First-principles data

formula & theory & remark & result \\
\hline
L21 Co$_{2}$FeAl(110)/cubic BP(110) & r²SCAN+rVV10 & this method failed a lab check: work of separation & interfacial work of separation 2.94 J/m² \\
P-4m2 HgCdTe2(100) [zincblende (110)] on Fm-3m LiBr(100) & r²SCAN+rVV10 & - & interfacial work of separation 0.18 J/m²; shortest nearest-neighbor distance across the interface 3.23 Å; interfacial dipole -0.20 eV \\
orthorhombic KAs(010)/rhombohedral InGaZnO$_{4}$(11$\bar{2}$0) & r²SCAN+rVV10 & - & interfacial work of separation 0.58 J/m²; shortest nearest-neighbor distance across the interface 2.52 Å; interfacial dipole -1.83 eV \\
WZn/amorphous ZrO$_{2}$ stack & r²SCAN with HSE06 band edges & a learned potential made the glass; doubtful & p-type Schottky barrier 3.967 eV \\